First-principles data

We ran rev-vdW-DF2 on an ordered monolayer of the sulfonic acid C18H38O3S (R-SO3H → RSO3* + H*, R = octadecyl, H* on a surface anion) on bare m-HfO₂(1̄11) surface (2.29 molecules per nm², 1 per cell) (remark: this kind of calculation missed its lab check) and found that its monolayer thickness (from the uncoated surface's top atom to the molecules', not counting H) is 11.0 Å.
When an ordered monolayer of the phosphonic acid C12H27O3P (R-PO(OH)2 → RPO3H* + ½ H2, R = dodecyl) on pristine (100) facet of Cu (4.51 molecules per nm², 2 per cell) is calculated with rev-vdW-DF2 (remark: this kind of calculation missed its lab check), the monolayer thickness (from the uncoated surface's top atom to the molecules', not counting H) is 15.2 Å.
We ran rev-vdW-DF2 on an ordered monolayer of the amine C12H27N (R-NH2 → RNH2*, R = dodecyl) on bare Mo(110) (3.58 molecules per nm², 1 per cell) (remark: this kind of calculation missed its lab check) and found that its monolayer thickness (from the uncoated surface's top atom to the molecules', not counting H) is 11.9 Å.
When an ordered monolayer of the silanetriol C12H12O3Si (O-H* + R-Si(OH)3 → O-Si(OH)2R* + H2O, R = biphenyl-4-yl) on hydroxylated (0001) surface of α-Al₂O₃ with a bridging OH coverage of 15.3 per nm² (3.41 molecules per nm², 2 per cell) is calculated with rev-vdW-DF2 (remark: this kind of calculation missed its lab check; the silanes aren't cross-linked), the monolayer thickness (from the uncoated surface's top atom to the molecules', not counting H) is 9.0 Å.
When an ordered monolayer of the alkyne C20H38 (R-C≡CH → RCC* + ½ H2, R = octadecyl) on pristine (110) facet of W (4.04 molecules per nm², 2 per cell) is calculated with rev-vdW-DF2 (remark: this kind of calculation missed its lab check), the monolayer thickness (from the uncoated surface's top atom to the molecules', not counting H) is 18.0 Å.
We ran rev-vdW-DF2 on an ordered monolayer of the sulfonic acid C12H26O3S (R-SO3H → RSO3* + H*, R = dodecyl, H* on a surface anion) on clean Cu₂O(111) surface (3.23 molecules per nm², 1 per cell) (remark: this kind of calculation missed its lab check; a non-stoichiometric surface may be more stable; includes a rearrangement of the surface) and found that its monolayer thickness (from the uncoated surface's top atom to the molecules', not counting H) is 11.9 Å.
When an ordered monolayer of the amine C8H19N (R-NH2 → RNH2*, R = octyl) on bare m-WO₃(001) surface (3.69 molecules per nm², 2 per cell) is calculated with rev-vdW-DF2 (remark: this kind of calculation missed its lab check), the monolayer thickness (from the uncoated surface's top atom to the molecules', not counting H) is 6.5 Å.